First-principles data

[rev-vdW-DF2 with HSE06 band edges] alpha-Al2O3 in R-3c, Be on Al's site, with the pure elements as reservoirs (remark: not checked against measurements): defect formation enthalpy with the Fermi energy at midgap = 1.62 eV, lowest-formation-energy charge state at midgap = -1 e
[r2SCAN+rVV10] one In atom on free-standing monolayer graphene with a V2 defect singly H-terminated at all 4 rim sites (remark: this method missed its lab check): adsorption energy at the most stable site, relative to the isolated atom (positive = bound) = 1.09 eV, E_TS (through-sheet penetration, free atom = 0) = 2.29 eV, most favourable site energy per In atom relative to bulk In = 1.56 eV, transition-state energy of through-layer migration, bulk indium as reference = 4.93 eV, energy of the most strongly bound site measured from the adatom state on the pristine sheet = -0.15 eV, energy at the through-sheet saddle point with respect to an adatom on the defect-free sheet = 3.23 eV
[rev-vdW-DF2] TiF4 adsorption complex on clean Co(0001), molecular adsorption, coverage 1.19 nm⁻²: closest bonding distance of adsorbate Ti to surface Co = 2.37 Å
[HSE] O_ad on free-standing puckered single-layer GeS (remark: the same atoms are lower as another defect; an unsure charge correction; such values missed their lab check): (0/−2) CTL above the VBM = 2.15 eV, (0/−2) CTL below the CBM = 0.31 eV, vacuum-aligned ε(0/-2) = -3.44 eV
[HSE06 on r2SCAN geometries] amorphous InGaZnO4, In atom (neighbours O at 2.09, 2.14, 2.17, 2.32 and 2.41 Å; H at 1.90 Å; nearest metal Zn at 3.05 Å; 1.9 Å from the defect) at interstitial H (charge -1; as H on metal; nearest metals In at 1.9 Å, Zn at 2.1 Å, Ga at 2.1 Å, Zn at 2.3 Å and In at 3.1 Å) (remark: such values missed their lab check, which had only other elements; a learned potential made the glass; usually not the lowest form at this charge): QCC C_Q for In-115 = 317 MHz, quadrupolar asymmetry parameter η_Q = 0.28
[B2GP-PLYP-D3(BJ)//ωB97X-D3(BJ)] gaseous Pt(CO)2, name: dicarbonylplatinum (remark: this method's mean absolute error is over its lab check's limit): adiabatic ionization energy (AIE) = 9.17 eV
[rev-vdW-DF2//r2SCAN+rVV10] Ru (0001), bare, reaction Hf(OtBu)4 → Hf(OtBu)3* + OtBu* (Hf(OtBu)4 = tetrakis(tert-butoxo)hafnium), A = 1.57 nm² per cell (remark: r2SCAN+rVV10 missed its lab check on barriers; a lower path may exist; crowded by its periodic images; the saddle may be that of another motion): E_a from the adsorbed state = 0.44 eV, TS energy relative to separated reactants = -1.66 eV
[rev-vdW-DF2] interstitial S in the subsurface of Ni/Si-terminated NiSi(111), axes b < a < c, 1.3 S atoms/nm², most stable site 2.15 to 4.3 Å deep (remark: a host atom moved far off its site; metastable, as a structure with a displaced host atom lies over 1 eV lower): frozen-host frequency of the lowest-lying of the three vibrational modes of the sulfur atom = 194 cm^-1, middle of three vibrational eigenfrequencies with only the S atom free to move = 326 cm^-1, S vibrational frequency (highest of three modes, frozen lattice) = 422 cm^-1
[r2SCAN+rVV10] amorphous SiO2 with 4.1 OH per nm², etch step (*O)3Si(OH) + COF2(g) → (*O)3SiF + COF(OH)(g) (COF2 replacing OH), at a site where one Si atom starts bonded to O at 1.59, O at 1.61, O at 1.64, O at 1.65 Å, 1.45 nm² cell (remark: one patch of a glass that a learned potential made; one site of one small amorphous model; the surface is metastable, as it has a lower form): interatomic Si-F distance in the activated complex (bond made by the reaction) = 1.93 Å, interatomic O-C distance in the activated complex (bond made by the reaction) = 1.46 Å, interatomic F-C distance in the activated complex (bond cleaved by the reaction) = 1.73 Å, interatomic Si-O distance in the activated complex (bond cleaved by the reaction) = 1.72 Å, lower bound on the magnitude of the transition-state imaginary frequency = 218 cm^-1
[r2SCAN on PBEsol geometries] Al3Lu in Pm-3m, chemical (antisite) disorder, long-range order parameter S = 0.74, with 1 fully ordered and 0 fully disordered: electronic density of states at the Fermi energy, N(E_F) = 0.40 states/(eV atom), energy per atom relative to the perfect crystal = 0.151 eV atom⁻¹
[r2SCAN+rVV10] hydroxylated monoclinic ZrO2(-111), with 4.5 bridging OH per nm², MoO2Cl2 adsorbed on a full inhibitor layer of acetic acid (bound by AcOH + OH* → C2H3O2* + H2O; 4.5 per nm²), 1.33 nm² cell (remark: not checked against measurements; includes a rearrangement of the surface): non-dissociative adsorption energy (negative if bound) = -1.90 eV
[HSE06 on r2SCAN geometries] amorphous In-Ga-Zn oxide (In:Ga:Zn = 1:3:2), O atom (bonded to 1 In and 3 Zn; 3.32 Å from the defect) at an O vacancy holding one H (charge +1; as H on metal; the missing O was bonded to 2 In, 1 Ga and 1 Zn; nearest metals Ga at 1.7 Å, In at 2.1 Å, In at 2.6 Å, Zn at 2.6 Å and Ga at 3.7 Å) (remark: such values missed their lab check; a learned potential made the glass): ¹⁷O quadrupolar coupling constant C_Q = -2.93 MHz
[r2SCAN-D4//ωB97X-D3(BJ)] gas-phase dissociative electron attachment e⁻ + TiF4(PMe3) → TiF3(PMe3)⁻ + F (remark: not checked against measurements): thermochemical onset at 0 K = 5.32 eV
[scalar-relativistic MP2] isolated neutral He–Y atom pair, zero of energy at infinitely separated atoms, lowest electronic state obtained (remark: not checked against measurements): potential energy of interaction with the atoms 2.2 Å apart = 0.502 eV, potential energy of interaction with the atoms 2.4 Å apart = 0.381 eV, potential energy of interaction with the atoms 2.6 Å apart = 0.292 eV, potential energy of interaction with the atoms 2.8 Å apart = 0.219 eV, potential energy of interaction with the atoms 3 Å apart = 0.162 eV, potential energy of interaction with the atoms 3.25 Å apart = 0.110 eV
[r2SCAN molecular dynamics] bare monoclinic HfO2(-111), one impact of a neutral 5 eV Cl atom, incident along the normal, aimed at a point 0.1 Å from the highest Hf atom, on a line that passes 1.69 Å from O at the top and 0.10 Å from Hf 0.9 Å below the top, slab at 0 K, depths below the host's highest atom, negative above it (remark: one trajectory, not a mean): kinetic energy (KE) of the substrate atoms at a simulation time of 72.9 fs = 2.20 eV, kinetic energy (KE) of the substrate atoms at a simulation time of 90.2 fs = 1.37 eV, kinetic energy (KE) of the substrate atoms at a simulation time of 109.6 fs = 1.21 eV, kinetic energy (KE) of the substrate atoms at a simulation time of 151.4 fs = 1.39 eV
[rev-vdW-DF2 on r2SCAN+rVV10 geometries] one Fe atom on free-standing monolayer 1H-WS2 with two neighbouring empty S columns (remark: the same calculation in r2SCAN+rVV10 missed its lab check): adsorption energy at the most stable site, relative to the isolated atom (positive = bound) = 3.97 eV, E_TS (through-sheet penetration, free atom = 0) = -2.20 eV, energy of the most strongly bound site measured from the adatom state on the pristine sheet = -2.02 eV, energy at the through-sheet saddle point with respect to an adatom on the defect-free sheet = -0.25 eV
[r²SCAN] F on O's site in amorphous In-Zn oxide (In:Zn = 2:1), at an O site originally bonded to In at 2.11 Å, In at 2.14 Å, In at 2.16 Å, Zn at 2.39 Å (remark: a learned potential made the glass; not checked against measurements; one site in one model): O-vacancy filling reaction energy vs. ½F2 (q_empty = 0, q_filled = +1, E_F at CBM, favorable below zero) = -5.78 eV, O-vacancy filling reaction energy vs. ½F2 (q_empty = +2, q_filled = +1, E_F at CBM, favorable below zero) = -3.56 eV
[rev-vdW-DF2] EtCpH/Mo(110), EtCpH: 1-ethylcyclopentadiene: shortest interfacial C–Mo bond, adsorbate C to surface Mo = 2.22 Å, shortest interfacial H–Mo bond, adsorbate H to surface Mo = 2.07 Å, longest C-C bond length in the adsorbate = 1.53 Å, intramolecular C–H bond length of the adsorbed species = 1.15 Å
[r²SCAN] 4H-SiC:In (P63mc, [In] = 1.0×10²¹ cm⁻³, 2.08% of Si sites), ordered array of neutral impurities on hexagonal (h) sites, 4 nearest-neighbor C, pure host's r2SCAN lattice, local symmetry 3m, spin-orbit coupling neglected (remark: not checked against measurements; another form is close in energy, and other methods may prefer it): hole Fermi energy measured down from the top of the valence band = 0.115 eV, conduction band edge energy measured from the Fermi level = 2.683 eV
[r2SCAN on a learned potential's geometries] additional F atom in a-TiSi, averaged over the simulated samples (remark: a learned potential made the glass; too high, as those sites weren't relaxed in DFT): median energy of its other sites above the most stable = 1.63 eV
[LAK on r2SCAN geometries] SnO2 (P42/mnm) with Cl on 1.56% of the O sites (8.6×10²⁰ cm⁻³), periodic array of neutral dopants, at the undoped r2SCAN lattice, site symmetry mm2, no spin-orbit coupling (remark: not checked against measurements; another form is close in energy, and other methods may prefer it): Fermi level relative to the conduction band minimum = 1.060 eV
[r2SCAN-D4//ωB97X-D3(BJ)] gas-phase dissociative electron attachment e⁻ + MgCp2 → MgCp⁻ + Cp (remark: not checked against measurements): thermochemical onset at 0 K = 2.58 eV
[rev-vdW-DF2] the reaction Ti(NH2)I2* → Ti(NH2)I* + I* on N/Ti-terminated TiN(100) (remark: this method puts whole depositions too far uphill): reaction energy relative to isolated adsorbed species, without coadsorbate interactions = 0.58 eV
[CCSD(T)//ωB97X-D3(BJ)] the gas-phase dissociative electron attachment e⁻ + VI2 → VI⁻ + I (remark: not checked against measurements; a ground state's spin is unsure): thermochemical onset at 0 K = 2.04 eV
[r2SCAN on HSE06 geometries] wurtzite AlN in P63mc, Al on N's site, charge 0, spin 1, about C3v symmetry, nucleus: Al with 3 N at 1.90 Å and 1 Al at 2.29 Å, 2.29 Å from the atom with the most spin: ²⁷Al nuclear quadrupole coupling constant (NQCC) = -0.72 MHz, site spin magnetisation (Voronoi-cell integration) = -0.013 electrons
[ωB97X-D3(BJ)] gas-phase protolysis MoH2Cp2 + N2H4 → MoH2(NH2NH)Cp + CpH: Mo–C bond distance (reacting bond, first reactant) = 2.22 Å, Mayer bond order (MBO) of the reactive Mo–C bond in the first reactant = 2.41, first reactant's Hirshfeld charge on molybdenum = 0.35 e, r(H-N) for the reacting bond of reactant 2 = 1.02 Å, Mayer bond order (MBO) of the reactive H–N bond in the second reactant = 0.99
[LAK ΔSCF on r2SCAN geometries] amorphous Ga-Zn-O with Ga:Zn = 1:1, O atom (neighbours Ga at 1.80 Å (which has 4 O), Zn at 1.88 Å (4 O), Zn at 2.03 Å (4 O)), undefected host, quenched structure no. 2 (remark: not checked against measurements; a learned potential made the glass): O 1s XPS binding energy shift vs. the mean over O atoms in the defect-free film = -0.21 eV
[ωB97M-V/SMD//B3LYP-D4 with no outer waters] Co(HPO4)(H2O)5⁺ (aq), octahedral, singlet, ligand bound by 1 phosphoryl O, protonated at phosphoryl O; ligand, in any protonation state: phosphate: intrinsic atomic orbital partial charge on cobalt = 1.50 e, total IAO charge on coordinated HPO4 = -1.37 e, average net charge per water ligand from IAO population analysis = 0.17 e, intrinsic atomic orbital (IAO) charge of the most positive hydrogen = 0.452 e
[DLPNO-CCSD(T)/CBS//B3LYP-D4 plus ωB97M-V/SMD solvation with no outer waters and a literature proton hydration energy] proton-assisted ligand exchange of aqueous [Sn(OH)4(H2O)2] with Cl⁻ ([Sn(OH)4(H2O)2] + Cl⁻ + H⁺ ⇌ [SnCl(OH)3(H2O)2] + H2O) (remark: not checked against measurements, and ωB97M-V/SMD's mean absolute error on binding constants is 8.1 log units): log K at 25 °C = 12.5
[HSE06-D3(BJ)//r2SCAN+rVV10] Si(110), with one H on each top Si atom, etch step (*Si)(*SiH)2SiH + HF(g) + H2O(g) → (*SiH)2SiHF + *SiH + H2O(g) (HF breaking the Si-Si back bond, with H2O as the proton's relay), 1.25 nm² cell (remark: its k-points omit Γ, so the gap may be too wide; the saddle covers only part of the step): calculated E_g of the thin slab at the TS, surface states included = 2.26 eV
[r2SCAN+rVV10//rev-vdW-DF2] Al(acac)Cl2 adsorbed on Al/Ni-terminated NiAl(110), acac: acetylacetonate (remark: the same calculation in rev-vdW-DF2 missed its lab check on binding energies): harmonic-oscillator adsorption free energy at 10 Pa, 200 °C = 0.23 eV, harmonic-oscillator adsorption free energy at 10 Pa, 300 °C = 0.51 eV, harmonic-oscillator adsorption free energy at 10 Pa, 400 °C = 0.79 eV
[r2SCAN+rVV10 with HSE06 band edges] 2H-MoSe2 in P63/mmc, As on Mo's site, with the pure elements as reservoirs (remark: not checked against measurements): defect formation enthalpy with the Fermi energy at midgap = 4.72 eV, lowest-formation-energy charge state at midgap = -1 e